| compound | symmetry | case | method | remark | result |
|---|---|---|---|---|---|
| titanium disilicide | Fddd | nitrogen hopping between interstitial positions, with a the shortest axis and c the longest, in the fastest direction, along [010], under 1 bar each of NH3 and H2, as if the solution stayed dilute and no compound formed | PBEsol + harmonic transition-state theory on rescaled r²SCAN geometries and vibrations | not checked against measurements | log10 P (permeability in atoms/m/s, T = 100 °C) -6.8; log10 P (permeability in atoms/m/s, T = 400 °C) 6.8; log10 P (permeability in atoms/m/s, T = 800 °C) 13.3 |
| metallic rhodium | Fm-3m | chlorine hopping between interstitial positions, under 1 bar each of HCl and H2, as if the solution stayed dilute and no compound formed | r²SCAN+rVV10 + harmonic transition-state theory on rescaled r²SCAN geometries and vibrations | not checked against measurements; the small cell strains the interstitial, raising its energy; the small cell strains the saddle, raising its energy | log10 P (permeability in atoms/m/s, T = 100 °C) -85.5; log10 P (permeability in atoms/m/s, T = 400 °C) -39.8; log10 P (permeability in atoms/m/s, T = 800 °C) -18.5 |
| ruthenium monosilicide | Pm-3m | fluorine hopping between interstitial positions, under 1 bar of F2, as if the solution stayed dilute and no compound formed | PBEsol + harmonic transition-state theory on rescaled r²SCAN geometries and vibrations | not checked against measurements | log10 P (permeability in atoms/m/s, T = 100 °C) -24.5; log10 P (permeability in atoms/m/s, T = 400 °C) -5.4; log10 P (permeability in atoms/m/s, T = 800 °C) 3.4 |
| wolfram | Im-3m | helium hopping between interstitial positions, under 1 bar of He, as if the solution stayed dilute and no compound formed | r²SCAN+rVV10 + harmonic transition-state theory on rescaled r²SCAN geometries and vibrations | not checked against measurements; rough, as the barrier is comparable to kT | log10 P (permeability in atoms/m/s, T = 100 °C) -72.9; log10 P (permeability in atoms/m/s, T = 400 °C) -33.2; log10 P (permeability in atoms/m/s, T = 800 °C) -14.7 |
| NiAl | Pm-3m | N migration by the interstitial mechanism, under 1 bar of N2, as if the solution stayed dilute and no compound formed | r²SCAN+rVV10 + harmonic transition-state theory on rescaled r²SCAN geometries and vibrations | not checked against measurements | log10 P (permeability in atoms/m/s, T = 100 °C) -7.5; log10 P (permeability in atoms/m/s, T = 400 °C) 3.9; log10 P (permeability in atoms/m/s, T = 800 °C) 9.2 |
| palladium | Fm-3m | carbon hopping between interstitial positions, under 1 bar each of CH4 and H2, as if the solution stayed dilute and no compound formed | r²SCAN+rVV10 + harmonic transition-state theory on rescaled r²SCAN geometries and vibrations | the same calculation in r2SCAN missed its lab check on diffusivities; run without spin, though r2SCAN would give the crystal moments | log10 P (permeability in atoms/m/s, T = 100 °C) -5.8; log10 P (permeability in atoms/m/s, T = 400 °C) 9.2 |
| TiAl | P4/mmm | H migration by the interstitial mechanism, no tunneling, in the fastest direction, within the (001) plane, under 1 bar of H2, as if the solution stayed dilute and no compound formed | r²SCAN+rVV10 + harmonic transition-state theory on rescaled r²SCAN geometries and vibrations | not checked against measurements; run without spin, though r2SCAN would give the crystal moments; beyond the dilute limit, so only a formal value | log10 P (permeability in atoms/m/s, T = 100 °C) 13.4 |
| copper dialuminide | I4/mcm | boron hopping between interstitial positions, in the fastest direction, along [001], under 1 bar each of B2H6 and H2, as if the solution stayed dilute and no compound formed | r²SCAN + harmonic transition-state theory | not checked against measurements; beyond the dilute limit, so only a formal value | log10 P (permeability in atoms/m/s, T = 800 °C) 21.3 |
| scandium trialuminide | Pm-3m | oxygen hopping between interstitial positions, under 1 bar of O2, as if the solution stayed dilute and no compound formed | RPBE + harmonic transition-state theory on rescaled r²SCAN geometries and vibrations | not checked against measurements; beyond the dilute limit, so only a formal value | log10 P (permeability in atoms/m/s, T = 100 °C) 44.8; log10 P (permeability in atoms/m/s, T = 400 °C) 32.9; log10 P (permeability in atoms/m/s, T = 800 °C) 27.3 |
| nickel | Fm-3m | carbon hopping between interstitial positions, ferromagnetic, under 1 bar each of CH4 and H2, as if the solution stayed dilute and no compound formed | PBEsol + harmonic transition-state theory on rescaled RPBE geometries and vibrations | the same calculation in RPBE missed its lab check on diffusivities; beyond the dilute limit, so only a formal value | log10 P (permeability in atoms/m/s, T = 800 °C) 13.5 |
| cobalt metal | Fm-3m | nitrogen hopping between interstitial positions, ferromagnetic, under 1 bar each of NH3 and H2, as if the solution stayed dilute and no compound formed | r²SCAN + harmonic transition-state theory on rescaled RPBE geometries and vibrations | the same calculation in RPBE missed its lab check on diffusivities; this functional tends to overestimate metals' moments | log10 P (permeability in atoms/m/s, T = 100 °C) -21.4; log10 P (permeability in atoms/m/s, T = 400 °C) -1.2; log10 P (permeability in atoms/m/s, T = 800 °C) 8.4 |